First-principles data

## 5-layer stack of BN in Ab Bc Ab Ca Ab stacking, atomic planes listed from the bottom, A/B/C for anions and a/b/c for cations
rev-vdW-DF2 with spin-orbit coupling results
remark: not checked against measurements
conduction band minimum relative to the vacuum above (at M): -1.770 eV
share of the conduction band minimum on layer 1 from the bottom: 8 %
share of the conduction band minimum on layer 2 from the bottom: 51 %
share of the conduction band minimum on layer 3 from the bottom: 27 %
share of the conduction band minimum on layer 4 from the bottom: 12 %
share of the conduction band minimum on layer 5 from the bottom: 2 %

## 5-layer stack of WS2 in AbA BcB AbA BaB CbC stacking, atomic planes listed from the bottom, A/B/C for anions and a/b/c for cations
HSE06 on r2SCAN+rVV10 geometries results
remark: not checked against measurements
conduction band minimum relative to the vacuum above (at K): -3.800 eV
share of the conduction band minimum on layer 1 from the bottom: 0.00 %
share of the conduction band minimum on layer 2 from the bottom: 0.00 %
share of the conduction band minimum on layer 3 from the bottom: 0.00 %
share of the conduction band minimum on layer 4 from the bottom: 0.00 %
share of the conduction band minimum on layer 5 from the bottom: 100 %

## a 5-layer stack of GaS in AbbA BccB CaaC AbbA BccB stacking, sites lettered from the bottom, anions in capitals
r2SCAN+rVV10 results
remark: not checked against measurements
conduction band minimum relative to the vacuum above (at M): -3.925 eV
share of the conduction band minimum on layer 1 from the bottom: 10 %
share of the conduction band minimum on layer 2 from the bottom: 30 %
share of the conduction band minimum on layer 3 from the bottom: 34 %
share of the conduction band minimum on layer 4 from the bottom: 21 %
share of the conduction band minimum on layer 5 from the bottom: 6 %

## few-layer MoS₂ (5 layers, stacked AbA CaC AbA CaC AbA), atomic planes listed from the bottom, A/B/C for anions and a/b/c for cations
rev-vdW-DF2 with spin-orbit coupling results
remark: not checked against measurements
conduction band minimum relative to the vacuum above (at 0.56 of the way from Γ to K): -4.632 eV
share of the conduction band minimum on layer 1 from the bottom: 8 %
share of the conduction band minimum on layer 2 from the bottom: 28 %
share of the conduction band minimum on layer 3 from the bottom: 28 %
share of the conduction band minimum on layer 4 from the bottom: 28 %
share of the conduction band minimum on layer 5 from the bottom: 8 %

## a 5-layer stack of WSe2 in AbA BcB AbA BcB CbC stacking, sites lettered from the bottom, anions in capitals
r2SCAN+rVV10 results
remark: not checked against measurements
conduction band minimum relative to the vacuum above (at 0.53 of the way from Γ to K): -3.838 eV
share of the conduction band minimum on layer 1 from the bottom: 8 %
share of the conduction band minimum on layer 2 from the bottom: 20 %
share of the conduction band minimum on layer 3 from the bottom: 37 %
share of the conduction band minimum on layer 4 from the bottom: 25 %
share of the conduction band minimum on layer 5 from the bottom: 10 %